Calculated properties

trigonal CuF6InRb in P312 was studied in MS-B86bl, where its magnetic moment equals 0.11 μB per atom.